DFT results

Q: What does PET-OMat-S (machine-learned potential) give for a Fe<sub>Mo</sub> center in V<sub>6</sub>WMo (Amm2) (1 in 4)?
A: The substitutional energy is -0.2 eV.